First-principles data

* NbW2S3Se3 [Cm]: HSE06+D3(BJ) calculated band gap 0.00 eV
* Sn2O3 (ditin trioxide) [R-3], two-dimensional crystal, 2-layer: LDA hole mass (harmonic mean over directions) 2.386 m_e
* (100) Y2Ni2Ga surface [Immm], 6.2-Å-thick slab: vdW-DF-cx density of states within about 0.2 eV of the Fermi level 0.817 states/eV per atom
* Cs2LiIrBr6 [P-3m1], substitutional Se on the Br site (Se_Br), 1 in every 18 substituted: r2SCAN+D3(BJ)-ATM net spin moment of the cell 1 μB, largest spin moment on one atom 0.399 μB
* gamma-GaSe [R3m], Re substituting for Se (site 2 of 2), 1 in 14: r2SCAN+rVV10 (remark: doubtful: differences from other cells or methods may come from unequal k-meshes, smearings or other settings) largest spin moment on one atom 2.267 μB
* Cd5S3Te2 [Cm], neutral S-on-Cd antisite (S_Cd) (site 4 of 5), 30-atom simulation cell, with respect to the elemental phases: r²SCAN formation energy 2.71 eV
* In5Ga2Sb7 [F222]: PET-MAD-S 1.6 (machine-learned potential) bulk modulus 53 GPa
* In2B2As3Sb [Cm], neutral In-on-Sb antisite (In_Sb), cell size N_atoms = 48: r²SCAN (remark: doubtful: the result may have an error that comes from the set-up or the analysis) mean outward shift of the defect site's first shell of neighbours 0.106 Å
* NbTa8 [I4/mmm]: GGA-PBEsol elastic constant C33 283.8 GPa, elastic constant C44 69.64 GPa, highest zone-centre vibration of the computed cell 174.7 cm⁻¹, Poisson's ratio (Hill average) 0.355, longitudinal speed of sound in a polycrystal 4.256 km/s, transverse speed of sound in a polycrystal 2.016 km/s
* CrV2S4 [P-1]: r²SCAN (remark: doubtful) density of states within about 0.4 eV of the Fermi level 0.283 states/eV per atom, largest spin moment on one atom 2.756 μB
* Y8As3PS3 [R-3m], neutral P-on-S antisite (P_S), cell size N_atoms = 30: r²SCAN density of states within about 0.4 eV of the Fermi level 0.344 states/eV per atom
* ScGa11Ge6O30 [P1]: r2SCANh calculated band gap 4.31 eV